Computed values

According to GFN1-xTB (tight binding), tungsten disulfide (WS₂) [P6₃/mmc, hexagonal] ((0001) biaxial strain, ε = +2%) has an energy relative to the unstrained structure of 9.752 meV/atom and an average in-plane normal stress (+ tensile, − compressive) of 4.450 GPa. According to MACE-MPA-0 (machine-learned potential), TaSbO5 [P2/m] (+2.4% biaxial strain in the (001) plane, other dimensions held) has an energy relative to the unstrained structure of 23.14 meV/atom and an average in-plane normal stress (+ tensile, − compressive) of 10.17 GPa. According to PBEsol, SnCs₂Br₃I₃ [Fmm2, orthorhombic] ([001]–[010] shear strain: +1.5%) has an energy relative to the unstrained structure of 0.189 meV/atom and a shear stress component of 0.103 GPa. According to PET-OMat-S (machine-learned potential), CuAgS₂ [P2₁/c, monoclinic] ((001) biaxial strain, ε = +1.5%) (remark: doubtful: it relaxed to a cell whose proportions differ from the given one's by over 8%) has an energy relative to the unstrained structure of 1.933 meV/atom and an average in-plane normal stress (+ tensile, − compressive) of 1.081 GPa. At the PBEsol level, Cs₆OCl₄ [R3̄c, rhombohedral] (-1.6% uniaxial deformation along [112̄0]) shows an energy relative to the unstrained structure of 0.520 meV/atom and a uniaxial stress (tension positive) of -0.284 GPa. At the PET-MAD-S 1.6 (machine-learned potential) level, WMo [Imma] (-1.2% uniaxial strain along [010]) shows an energy relative to the unstrained structure of 1.939 meV/atom and a uniaxial stress (tension positive) of -3.259 GPa. According to PBEsol, calcium ferrite (CaFe₂O₄) [Cmcm, orthorhombic] (+2% [001] uniaxial strain, lateral dimensions fixed) (remark: doubtful) has an energy relative to the unstrained structure of 1.965 meV/atom. According to PBE, Cu₇AgO₄ [R3̄m, rhombohedral] (-1.5% uniaxial deformation along [11̄00]) has an energy relative to the unstrained structure of 0.209 meV/atom and a uniaxial stress (tension positive) of -0.305 GPa. At the PBEsol level, PbBiO2Cl [Cmcm] (-3% biaxial strain in the (100) plane, other dimensions held) shows an energy relative to the unstrained structure of 17.25 meV/atom and an average in-plane normal stress (+ tensile, − compressive) of -4.896 GPa. According to MS2, InAlP2 [P-4m2] (+1% uniaxial strain along [110]) has an energy relative to the unstrained structure of 0.494 meV/atom and a uniaxial stress (tension positive) of 0.736 GPa. At the MACE-MPA-0+D3(BJ) (machine-learned potential) level, YPtBi [F-43m] (-0.8% uniaxial strain along [001]) shows an energy relative to the unstrained structure of 0.525 meV/atom and a uniaxial stress (tension positive) of -0.846 GPa. According to PBEsol, PtCoO2 [R-3m] (-1.5% uniaxial strain along [11-20]) (remark: doubtful) has an energy relative to the unstrained structure of 2.176 meV/atom. At the MACE-MPA-0 (machine-learned potential) level, Mn2FePtNi12 [Pmmm] (+2% biaxial strain in the (010) plane) shows an energy relative to the unstrained structure of 6.591 meV/atom and an average in-plane normal stress (+ tensile, − compressive) of 4.327 GPa. At the PBEsol level, gallium selenide (GaSe) [I4/mcm, tetragonal] (+2.4% uniaxial deformation along [110]) shows an energy relative to the unstrained structure of 1.659 meV/atom and a uniaxial stress (tension positive) of 1.108 GPa. At the PBEsol level, Ti₂ZrBa₃O₉ [P4mm, tetragonal] ((001) biaxial strain, ε = +0.75%) shows an energy relative to the unstrained structure of 1.137 meV/atom and an average in-plane normal stress (+ tensile, − compressive) of 2.066 GPa. At the PBEsol level, MoWO₆ [P2₁, monoclinic] ((001) biaxial strain, ε = -1%) shows an energy relative to the unstrained structure of 0.321 meV/atom and an average in-plane normal stress (+ tensile, − compressive) of -0.484 GPa. According to MEAM (force field), TiAl2 [Cmmm] (+1.2% uniaxial strain along [100]) has an energy relative to the unstrained structure of 0.861 meV/atom and a uniaxial stress (tension positive) of 1.397 GPa. According to PET-OMAD-S (machine-learned potential), Al₃As₂Sb [I4̄m2, tetragonal] ((001) biaxial strain, ε = +1%) has an energy relative to the unstrained structure of 1.229 meV/atom and an average in-plane normal stress (+ tensile, − compressive) of 0.794 GPa. At the PBEsol level, ZnMgO₂ [I4̄2d, tetragonal] ((100) biaxial strain, ε = -1%) shows an energy relative to the unstrained structure of 0.796 meV/atom and an average in-plane normal stress (+ tensile, − compressive) of -1.024 GPa. At the PET-OMAD-S+D3(BJ) (machine-learned potential) level, BiSb5Te6 [P3m1] (+0.8% biaxial strain in the (0001) plane) shows an energy relative to the unstrained structure of 0.467 meV/atom and an average in-plane normal stress (+ tensile, − compressive) of 0.317 GPa. According to MACE-MPA-0 (machine-learned potential), W₃Nb₂TaC₅ [Cm, monoclinic] ((010) biaxial strain, ε = -2%) has an energy relative to the unstrained structure of 13.88 meV/atom and an average in-plane normal stress (+ tensile, − compressive) of -9.719 GPa. According to MACE-MPA-0 (machine-learned potential), PdNiGe [P4/nmm] (+1.5% biaxial strain in the (001) plane) has an energy relative to the unstrained structure of 3.945 meV/atom and an average in-plane normal stress (+ tensile, − compressive) of 2.951 GPa. According to SevenNet-0 (machine-learned potential), Sn₂CdMgO₆ [R3, rhombohedral] ((101̄0) biaxial strain, ε = +1.5%) has an energy relative to the unstrained structure of 3.435 meV/atom and an average in-plane normal stress (+ tensile, − compressive) of 2.868 GPa. According to PBEsol, Zn5Ga [P-6m2] (-4.5% uniaxial strain along [1-100], other dimensions held) (remark: doubtful) has an energy relative to the unstrained structure of 15.69 meV/atom. At the PET-MAD-S 1.6 (machine-learned potential) level, diamond (carbon) ((001) biaxial strain, ε = +2.4%) shows an energy relative to the unstrained structure of 20.79 meV/atom and an average in-plane normal stress (+ tensile, − compressive) of 24.02 GPa. According to r2SCAN, Pb₄AuPd [I422, tetragonal] ((001) biaxial strain, ε = +1.2%) (remark: doubtful) has an energy relative to the unstrained structure of 1.721 meV/atom. At the rigid-ion Morse (force field) level, titanium orthosilicate (TiSiO₄) [Cmmm, orthorhombic] (+1% uniaxial deformation along [001]) shows an energy relative to the unstrained structure of 0.991 meV/atom and a uniaxial stress (tension positive) of 3.367 GPa. According to GFN1-xTB (tight binding), Bi₃SbTe₆ [Pm, monoclinic] (+3% equibiaxial strain in (001), other strain components zero) has an energy relative to the unstrained structure of 15.45 meV/atom and an average in-plane normal stress (+ tensile, − compressive) of 2.473 GPa. At the Stillinger-Weber (force field) level, Zn₄CdS₄Se [R3m, rhombohedral] ([11̄00]–[0001] shear strain: +2.25%) shows an energy relative to the unstrained structure of 0.901 meV/atom and a shear stress component of 0.603 GPa. At the PET-MAD-S 1.6 (machine-learned potential) level, cubic strontium titanate [Pm3̄m, cubic] (+2% equibiaxial strain in (111), other strain components zero) shows an energy relative to the unstrained structure of 12.07 meV/atom and an average in-plane normal stress (+ tensile, − compressive) of 7.783 GPa. At the PET-OMAD-S (machine-learned potential) level, SiSn [Cm, monoclinic] ([100]–[010] shear strain: +1.5%) shows an energy relative to the unstrained structure of 0.556 meV/atom and a shear stress component of 0.424 GPa. At the revPBE level, PtTiSi [F4̄3m, cubic] ((001) biaxial strain, ε = -2.4%) shows an energy relative to the unstrained structure of 12.41 meV/atom and an average in-plane normal stress (+ tensile, − compressive) of -4.801 GPa.